NiGa2S4 (P-3m1) was studied in r²SCAN+rVV10 and PBEsol+U, where its strongest infrared line equals 292 cm-1, its strongest infrared line's intensity equals 709 km/mol, its total infrared intensity equals 1583 km/mol and its highest polar longitudinal frequency equals 431 cm-1.
Within r²SCAN, AgBiMo2O8 (I-4) is found to have a strongest Raman line of 870 cm-1, a strongest Raman line percent of area of 23, a strongest Raman line efficiency of 1300 ×10⁻⁹ per cm per sr, a total Raman efficiency of 5700 ×10⁻⁹ per cm per sr and a mean electronic permittivity of 5.51.
Within r²SCAN+rVV10 and r²SCAN, Rb2AgBr3 (Pnma) is found to have an electron Frohlich coupling of 2.68, an electron polaron binding of 44 meV, an electron polaron mass of 0.62 m_e and a mean longitudinal polar phonon of 16 meV.
Np(PO4)F (P21/c) was studied in r²SCAN, where its highest phonon frequency equals 1181 cm-1, its highest longitudinal phonon frequency at gamma equals 1181 cm-1, its mean phonon frequency equals 425 cm-1, its Debye temperature of the mean phonon frequency equals 816 K, its widest phonon gap equals 288 cm-1 and its zero point energy equals 79.1 meV/atom.
Within r²SCAN+SOC, holes in YAgSn (P63mc) (remark: The undoped crystal's own electrons and holes change the coefficient by 10 μV/K or more up to 10²⁰ per cm³ at 300 K, up to 10²⁰ at 600 K and up to 10²¹ at 900 K, and the second set's often at heavier doping and lower temperature too. Those values, of which some even have their sign reversed, hang on the overlap, and on giving electrons and holes the same relaxation time. r2SCAN can close a real gap. HSE06 gives these bands no gap) is found to have a highest power factor over relaxation time (300 K) of 0.99 ×10¹⁰ W/(m K² s), a highest power factor over relaxation time (600 K) of 3.5 ×10¹⁰ W/(m K² s) and a highest power factor over relaxation time (900 K) of 5.7 ×10¹⁰ W/(m K² s).
Within r²SCAN+rVV10, Bi3InTe6 (R3m) (300 K) is found to have a frequency below which heat is carried (50%) of 25 cm-1 and a frequency below which heat is carried (90%) of 85 cm-1.
rocksalt NdN was studied in r²SCAN, where its energy of formation equals -1.59 eV per atom. In the lab, it shows a formation enthalpy of -327 kJ/mol (rock salt).
GeIrTe (P21/c) was studied in r²SCAN+SOC (remark: The undoped crystal's own electrons and holes change the coefficient by 10 μV/K or more up to 10¹⁸ per cm³ at 900 K, and the second set's often at heavier doping and lower temperature too. Those values hang on the gap, and on giving electrons and holes the same relaxation time. r2SCAN usually makes a gap too narrow. HSE06 gives these bands a gap of 1.32 eV), where its undoped carriers of each sign (600 K) equals 9e+15 per cm³ and its undoped carriers of each sign (900 K) equals 5.6e+17 per cm³.